{"compound": "near-interface Ga dangling bond (three N neighbours) with an extra F, Si3N4 on polar-face Al0.25Ga0.75N", "system": "0.6 Å inside Al0.25Ga0.75N from interface 1, where its (0001) metal face meets Si3N4", "method": "r²SCAN", "remark": "one site in one model; a metastable level in HSE06; the glass itself may hold the carrier; a lower structure may be missing; the passivant also bonds to other atoms; the carrier is trapped on other atoms nearby; the same calculation in HSE06 missed its lab check", "Fermi level position above the Al0.25Ga0.75N VBM where the stable charge state changes between +1 and 0 [eV]": 0.51}